At the r²SCAN+rVV10 level, the 119Sn Mössbauer parameters of Na2SnGeSe4 (Pmn2_1, orthorhombic) shows a δ(Sn) relative to CaSnO3 or SnO2 of 3.19 mm/s, a quadrupole splitting ΔE_Q of Sn of 1.50 mm/s, a Sn-site V_zz of -17.5 ×10²¹ V/m² and a quadrupole asymmetry parameter for tin of 0.43.
At the r²SCAN+rVV10 level, the 119Sn Mössbauer spectrum of RbCrSn2Cl8 (P-1) shows a δ(Sn) relative to CaSnO3 or SnO2 of 4.06 mm/s, a quadrupole splitting ΔE_Q of Sn of 0.96 mm/s, a Sn-site V_zz of -11.5 ×10²¹ V/m² and a quadrupole asymmetry parameter for tin of 0.23.
At the DFT (r2SCAN) level, the 119Sn Mössbauer parameters of Sn2TaNbS4 (P-6m2, hexagonal) shows a δ(Sn) relative to CaSnO3 or SnO2 of 3.08 mm/s, a quadrupole splitting ΔE_Q of Sn of -1.24 mm/s, a Sn-site V_zz of 15.0 ×10²¹ V/m² and a quadrupole asymmetry parameter for tin of 0.00.
At the DFT (r2SCAN) level, the 119Sn Mössbauer parameters of LaMgPdSn2 (I-4m2, tetragonal) shows a δ(Sn) relative to CaSnO3 or SnO2 of 1.77 mm/s, a quadrupole splitting ΔE_Q of Sn of -1.03 mm/s, a Sn-site V_zz of 11.7 ×10²¹ V/m² and a quadrupole asymmetry parameter for tin of 0.62.
At the DFT (r2SCAN) level, the 119Sn Mössbauer parameters of LuNiSn (Pnma, orthorhombic) shows a δ(Sn) relative to CaSnO3 or SnO2 of 1.60 mm/s, a quadrupole splitting ΔE_Q of Sn of -0.90 mm/s, a Sn-site V_zz of 10.8 ×10²¹ V/m² and a quadrupole asymmetry parameter for tin of 0.06.
According to r²SCAN+rVV10, the 119Sn Mössbauer parameters of K4SnGeSe6 (P1, triclinic) has a δ(Sn) relative to CaSnO3 or SnO2 of 1.50 mm/s, a quadrupole splitting ΔE_Q of Sn of 1.12 mm/s, a Sn-site V_zz of 11.7 ×10²¹ V/m² and a quadrupole asymmetry parameter for tin of 0.99.
At the DFT (r2SCAN) level, the 119Sn Mössbauer parameters of Pd8Au2Sn (C2/m, monoclinic) shows a δ(Sn) relative to CaSnO3 or SnO2 of 1.42 mm/s, a quadrupole splitting ΔE_Q of Sn of -0.22 mm/s, a Sn-site V_zz of 2.62 ×10²¹ V/m² and a quadrupole asymmetry parameter for tin of 0.39.
According to r²SCAN+rVV10, the 119Sn Mössbauer spectrum of Ag2HgSnTeSe3 (Cm) has a δ(Sn) relative to CaSnO3 or SnO2 of 1.79 mm/s, a quadrupole splitting ΔE_Q of Sn of 0.10 mm/s, a Sn-site V_zz of -1.24 ×10²¹ V/m² and a quadrupole asymmetry parameter for tin of 0.30.
According to DFT (r2SCAN), the 119Sn Mössbauer parameters of pyrochlore Pr2Sn2O7 has a δ(Sn) relative to CaSnO3 or SnO2 of 0.13 mm/s, a quadrupole splitting ΔE_Q of Sn of -0.51 mm/s, a Sn-site V_zz of 6.20 ×10²¹ V/m² and a quadrupole asymmetry parameter for tin of 0.00.